Calculated properties

Formula, Functional, Shortest bond from adsorbate Al to surface Al [Å], Nearest-neighbour Al_ads–Zr_surf distance [Å], Nearest-neighbour H_ads–Al_surf distance [Å], Maximum Al–H bond distance in the adsorbate [Å]
AlH₂ on the Al-terminated (110) surface of D0₂₃ ZrAl₃, rev-vdW-DF2, 2.66, 2.78, 1.73, 1.84